Within HSE06, Ba4CuAgBi2 (space group P4/mmm) is found to have a calculated direct gap E_g^dir of 0.82 eV and a calculated E_g (with SOC) of 0.23 eV.
Within r2SCAN, LaB3C3 (space group Pm-3n) is found to have a volumetric mass density of 5.81 g cm⁻³, an E_compound − E_competing phases of 306 meV atom⁻¹ and a cohesive energy of 6.61 eV/atom.